[TPSS] orthorhombic ordered Ta0.25Nb0.75C in Cmmm: density of states within about 0.2 eV of the Fermi level = 0.343 states/eV per atom
[WC] Heusler SnNi2V in Fm-3m: density of states within about 0.2 eV of the Fermi level = 1.223 states/eV per atom, mean Fermi velocity = 1.951 10⁵ m/s, spin polarisation near the Fermi level = 48.28 %, largest spin moment on one atom = 0.648 μB
[GFN1-xTB (tight binding)] tetragonal Si2CGe in P-4m2: density of states within about 0.2 eV of the Fermi level = 0.102 states/eV per atom
[r2SCAN] NiSi2 in Fm-3m, -1.5% uniaxial strain along [110]: density of states within about 0.2 eV of the Fermi level = 0.277 states/eV per atom, mean Fermi velocity = 6.689 10⁵ m/s
[r²SCAN+rVV10] AsVS2Se2 in P3m1: density of states within about 0.2 eV of the Fermi level = 0.251 states/eV per atom, spin polarisation near the Fermi level = -15.07 %, largest spin moment on one atom = 0.916 μB
[r2SCAN] monoclinic Ti2ZrV2N5 in Cm: density of states within about 0.2 eV of the Fermi level = 0.605 states/eV per atom
[PBEsol] orthorhombic InB2Sb3 in Imm2: density of states within about 0.2 eV of the Fermi level = 0.123 states/eV per atom
[PBEsol] tetragonal Ni3Co3Mn2 in P4mm: density of states within about 0.2 eV of the Fermi level = 1.389 states/eV per atom, spin polarisation near the Fermi level = 2.26 %, largest spin moment on one atom = 2.829 μB
[PBE] ThCr2Si2-type BaPd2As2 in I4/mmm: density of states within about 0.2 eV of the Fermi level = 0.460 states/eV per atom, Drude plasma energy (mean over directions) = 4.391 eV, Drude plasma energy (in the basal plane) = 4.110 eV, Drude plasma energy (along c) = 4.906 eV, resistivity times mean free path, ρλ (mean over directions) = 15.75 10⁻¹⁶ Ω m², resistivity times mean free path, ρλ (in the basal plane) = 17.50 10⁻¹⁶ Ω m²
[WC] Fe3PtNi2 in C2/m, +3% biaxial strain in the (001) plane: density of states within about 0.2 eV of the Fermi level = 0.659 states/eV per atom, spin polarisation near the Fermi level = -47.22 %, largest spin moment on one atom = 2.792 μB
[PBEsol+D3(BJ)] cubic CdAgLi2 in F-43m: density of states within about 0.2 eV of the Fermi level = 0.347 states/eV per atom, mean Fermi velocity = 9.579 10⁵ m/s, shear modulus (Hill average) = 13.75 GPa, Young's modulus (Hill average) = 38.26 GPa, elastic constant C11 = 61.54 GPa, elastic constant C12 = 57.21 GPa
[PBE] tetragonal Al2CuPtNi2 in P-4m2: density of states within about 0.2 eV of the Fermi level = 0.616 states/eV per atom
[r²SCAN+D3(BJ)] monoclinic Sn2InCu3Ag2 in Pm, at 4.5 GPa: density of states within about 0.2 eV of the Fermi level = 0.317 states/eV per atom
[WC] Sn2Zr2SSe7, nanosheet: density of states within about 0.2 eV of the Fermi level = 0.195 states/eV per atom
[PBEsol] orthorhombic ordered PtGe0.5Si0.5 in Pmn21, biaxially strained by +0.5% in the (010) plane: density of states within about 0.2 eV of the Fermi level = 0.236 states/eV per atom, energy relative to the unstrained cell = 0.592 meV/atom, mean in-plane stress, positive in tension = 1.199 GPa
[PW91] trigonal MoTiN2 in P-3m1 (remark: doubtful): density of states within about 0.2 eV of the Fermi level = 0.278 states/eV per atom